DFT results

compound  space group  case  theory  remark  result
Ta3Si5C8  P3m1  Ge substituting for C (site 3 of 8), 12.5% Ge  r2SCAN  -  length of lattice vector a 3.203 Å; lattice parameter c 22.88 Å; mean dopant-site bond length (CN = 4) 2.420 Å; volumetric strain based on volume per atom 7.688 %
BiSF  #156  freestanding sheet, 3 ML  PET-MAD-S 1.6+D3(BJ) (machine-learned potential)  -  cleavage energy E_cl 0.52 J/m^2
AlCu₃Nb₂  #194  -  r2SCAN  -  length of lattice vector a 4.956 Å; lattice parameter c 7.931 Å; density 7.942 g/cm³; mean nearest-neighbour distance 2.567 Å; smallest interatomic separation 2.410 Å
TiRhP  P-62m  (10-10) surface, 21.5 Å film  vdW-DF-cx  doubtful: it includes the strain energy of another functional's geometry  E_surf 2.76 J/m^2
Zr₈NO₃  #12  neutral Zr vacancy (site 2 of 3), 36-site supercell, all Δμ = 0 relative to the elemental phases  r²SCAN+D3(BJ)-ATM  -  formation energy 3.21 eV
Ga₄Ba₃Si₂  #12  -  HSE06  -  average DOS within approximately ±0.4 eV of the Fermi level 0.352 states/eV per atom
SnPdAuAg  #216  -  PBEsol  without LO-TO splitting  ω_max(Γ) 144 cm-1
In₂Pt₁₈TiHf₃  #107  -  r2SCAN  -  cell volume per atom 15.9 Å³ per atom
SbS  #164  neutral S antisite on the Sb site (site 3 of 3), 36-atom host supercell, S-rich regime  LDA  doubtful: it includes the strain energy of another functional's geometry  formation energy -0.57 eV
Ga₂Mo₃VC₂  #156  neutral Mo vacancy (site 2 of 3), 32 atoms per supercell  PBEsol  doubtful: the average over energy may be far from the value at the Fermi level itself, and can even change the other way  average DOS within approximately ±0.4 eV of the Fermi level 0.566 states/eV per atom
Ni₅PdPt₄  #123  -  PBEsol  -  formation energy from the elements -0.06 eV/atom
Cu2HgSnSe2Te2  C2  -  r2SCAN  -  length of lattice vector a 13.32 Å; cell length b 6.064 Å; lattice parameter c 6.054 Å; cell angle beta (conventional cell) 116.4 degrees
Y₄GeBi₂Te  #10  Sb on the Te site, 1-in-4 replacement  r2SCAN  -  average DOS within approximately ±0.4 eV of the Fermi level 0.198 states/eV per atom
AuTi₆As₂  #189  (101̄0) facet, 18.2 Å thick film  HISS  -  workfunction 4.17 eV
Nb₃TaC₂  #31  (1 0 0) facet, 7.7 Å thick film  r2SCAN  -  E_surf 3.34 J/m^2
AlMn₃B₄  #47  neutral Al antisite on the B site (3-fold site), 32-site supercell, all Δμ = 0 relative to the elemental phases  PET-OMat-S (machine-learned potential)  -  formation energy 4.02 eV
Pt2ZnGa2  P4/mbm  (100) surface, 3.5 Å film  vdW-DF-C09  -  workfunction 4.54 eV
Pd₂BaP₄  #139  (1 0 0) facet, 13.6 Å thick film  PBEsol  -  workfunction 4.23 eV
WNbTa₂C₃  #160  -  r2SCAN  -  length of lattice vector a 3.105 Å; lattice parameter c 30.26 Å
Zn₆MgSe₇  #160  neutral H interstitial, 42 atoms per supercell  HSE06  doubtful  calculated widest gap in the density of states around E_F 2.352 eV; cell spin magnetic moment 0.000 μB; maximum local spin moment 0.052 μB
Al₃InN₃P  #6  neutral P antisite on the N site (site 3 of 3), 32-site supercell, all Δμ = 0 relative to the elemental phases  r²SCAN+D3(BJ)  -  formation energy 1.91 eV
Al₄FeY  #51  (0 0 1) facet, 13.3 Å thick film  r2SCAN  -  average DOS within approximately ±0.2 eV of the Fermi level 0.545 states/eV per atom
TaPtS2Se2  P3m1  neutral Pt-on-Ta antisite, 24-atom cell, from the pure elements  rVV10  -  formation energy 1.97 eV
GaCd₂AgTe₄  #6  -  vdW-DF2  -  cell volume per atom 37.7 Å³ per atom
PtMo₂Nb  #131  neutral Mo vacancy, 32-site supercell, all Δμ = 0 relative to the elemental phases  r²SCAN+SOC  -  formation energy 2.30 eV
wurtzite GaAs  #186  Te on the Ga site, 1-in-18 replacement  LDA  doubtful: it includes the strain energy of another functional's geometry  ΔE_sub 2.93 eV
Hg₃Sr  #194  Ba on the Sr site, 25% Ba doping  optB88-vdW  -  average DOS within approximately ±0.4 eV of the Fermi level 0.513 states/eV per atom
Be12Au  I4/mmm  neutral H interstitial, 52-atom cell  PBEsol  -  average DOS within approximately ±0.4 eV of the Fermi level 0.224 states/eV per atom
RhMoZr₆  #139  (1 0 0) facet, 4.6 Å thick film  r²SCAN+D3(BJ)-ATM  -  workfunction 3.86 eV
Al₄InY₅  #123  -  PET-OMAD-S (machine-learned potential)  -  formation energy from the elements -0.46 eV/atom
CrLiRb₂I₆  #164  (101̄0) facet, 6.8 Å thick film  LDA  -  E_surf 0.16 J/m^2
HgCdTe₂  #14  freestanding sheet, 3 ML  rVV10  -  E_vac − E_VBM 5.37 eV